Computed values

BaPbHf2O6 in Pmm2 / GGA-PBEsol / theoretical lowest direct band-gap energy E_dir: 3.673 eV
cadmium diarsenate in P-1, #2 / HSE / theoretical energy band gap: 3.60 eV